Calculations on Fe3Co4Si (space group Im-3m) with r2SCAN yield a formation energy of -0.29 eV/atom.
With r2SCAN, we obtain for CsRbAg2H4 (space group I-4) a formation energy of -0.12 eV/atom.
With r2SCAN, we obtain for BaLa2S4 (space group Pm) a formation energy of -2.43 eV/atom.
Calculations on MgCd2WO6 (space group R3) with HSEsol yield a formation energy of -1.93 eV/atom.